Computed values

We ran HSE06@PBE on a sheet of In3GaSe4 (remark: doubtful) and found that its electron affinity χ is 4.30 eV.